TASK run on C_i near the interface of nitrided SiO2 with polar-face 4H-SiC, 0.6 Å into the amorphous SiO2 from interface 2, the C face, (000-1), of 4H-SiC against nitrided SiO2, bonded to 1 N + 1 O + 1 Si at charge +2, bonded to 1 N + 1 O + 2 Si at charge -2 (remark: one site in one model; includes a wider rearrangement of the stack; its depth differs with its charge; the same calculation in HSE06 missed its lab check) finished: effective correlation energy U (charge +1) = -1.10 eV, effective correlation energy U (charge 0) = 3.86 eV